At the LDA level, cubic Mn$_3$Ga (space group Fm$\bar{3}$m, no. 225) (biaxial ε$_∥$ = +1%, (111) plane) shows an atomic orbital magnetic moment (most magnetic element) of 0.029 Bohr magnetons, a strain energy of 2.646 meV/atom and a mean biaxial stress (tension positive) of 4.169 GPa.

At the PBEsol level, TiCoPtAl (space group F-43m) (+2.4% uniaxial strain along [001]) shows an atomic orbital magnetic moment (most magnetic element) of 0.019 Bohr magnetons, a strain energy of -1.670 meV/atom and a uniaxial stress (+ tensile, − compressive) of -1.808 GPa.

According to LDA, full-Heusler MnCo$_2$Al (biaxial ε$_∥$ = +1.5%, (001) plane) has an atomic orbital magnetic moment (most magnetic element) of 0.027 Bohr magnetons.

At the r2SCAN level, MnFe3Te4 (space group P-42m) (remark: doubtful) shows an atomic orbital magnetic moment (most magnetic element) of 0.050 Bohr magnetons.

At the PBEsol level, trigonal CoNiCu (space group P3m1, no. 156) shows an atomic orbital magnetic moment (most magnetic element) of 0.068 Bohr magnetons.

According to PBEsol, cubic Mn$_3$Ge (space group Pm$\bar{3}$m, no. 221) has an atomic orbital magnetic moment (most magnetic element) of 0.013 Bohr magnetons.

According to PBEsol, MnCoFe2 (space group P4/mmm) has an atomic orbital magnetic moment (most magnetic element) of 0.049 Bohr magnetons.

According to LDA, quaternary Heusler CrFeCoGe (+1.6% biaxial strain in (001), no Poisson relaxation) has an atomic orbital magnetic moment (most magnetic element) of -0.008 Bohr magnetons, a strain energy of 8.965 meV/atom and a mean biaxial stress (tension positive) of 7.908 GPa.